Crystal & Space group & Functional & Bulk modulus B [GPa] & measured \\
\hline
NbTi2Ge2 & P4/mbm, #127 & r2SCAN & 156 & - \\
C10H11ClO2 & P-1 & r2SCAN+rVV10 & 13 & - \\
TaNi4Al5 & P4/mmm & r2SCAN & 176 & - \\
MnPt6Au & P4/mmm & r2SCAN & 231 & - \\
Bi3Mn2O7 & P21 & r2SCAN+U & 49 & - \\
AlPd5Se & P4/mmm, #123 & r2SCAN & 149 & - \\
Pt2Ta & I4/mmm, #139 & r2SCAN & 271 & - \\
VIr3 & P63/mmc & r2SCAN & 350 & - \\
SnBa3Ge2O8 & P-3m1, #164 & r2SCAN & 75 & - \\
cesium magnesium tribromide & P63/mmc, #194 & r2SCAN+rVV10 & 18 & - \\
PtRu6Ta5 & Immm, #71 & r2SCAN & 276 & - \\
thallium(I) chloride & Cmcm, #63 & r2SCAN+rVV10 & 24 & TlCl (Pm-3m): bulk modulus = 23.6 GPa \\
AlNiFeTa & F-43m, #216 & r2SCAN & 203 & - \\
GaCuHfGe & P4/nmm, #129 & r2SCAN & 124 & - \\
AlMg3Y4 & R-3m, #166 & r2SCAN & 50 & - \\
In8Ag4Eu & I4/mmm, #139 & r2SCAN & 60 & - \\
GaPt2Mg4Si & P-6m2, #187 & r2SCAN & 103 & - \\
RhLa6Ge2 & P-62m, #189 & r2SCAN & 54 & - \\
CmTaO4 & P2/c, #13 & r2SCAN & 157 & - \\
Ir2Y3La2 & C2/m, #12 & r2SCAN & 45 & - \\
Pt6Pd2B & Fm-3m, #225 & r2SCAN & 235 & - \\
CuGd2KS4 & Cmcm, #63 & r2SCAN & 56 & - \\
Au5Ag2Pd5 & C2/m, #12 & r2SCAN & 156 & - \\
inverse perovskite InPr3N & - & r2SCAN+rVV10 & 80 & - \\
Fe11Mo6C5 & C2/m, #12 & r2SCAN & 210 & - \\
Cr8ZnAg3Se16 & R3m, #160 & r2SCAN & 73 & - \\
Au4Y & I4/m, #87 & r2SCAN & 124 & - \\
Ru2Nb2La & I4/mmm, #139 & r2SCAN & 140 & - \\
ZnMgGeO4 & Imma, #74 & r2SCAN & 186 & - \\
HgPbSrO2Cl2 & Cm, #8 & r2SCAN & 43 & - \\
Zn2Rh4NiTi & P4/mmm, #123 & r2SCAN & 212 & - \\
Mn9W2Hf & R-3m, #166 & r2SCAN & 104 & - \\